Simulation summary

crystal	functional	remark	result
adsorbed MoO2(HBr)(NH)Br on β-phase Mo2N(001) with a mixed Mo–N termination	rev-vdW-DF2	some starts fell apart, so it may be short-lived	ΔΦ upon adsorption (1 adsorbate per 1.08 nm²) 0.00 eV
Al(CH3)I2 on Al/Cu-terminated η2-CuAl(001) (axis setting b < c < a)	detailed balance with unit sticking on rev-vdW-DF2	this method missed its lab check on binding energies	desorption rate constant at 200 °C, log10(k/s⁻¹) -6.0; desorption rate constant at 300 °C, log10(k/s⁻¹) -1.9; desorption rate constant at 400 °C, log10(k/s⁻¹) 0.9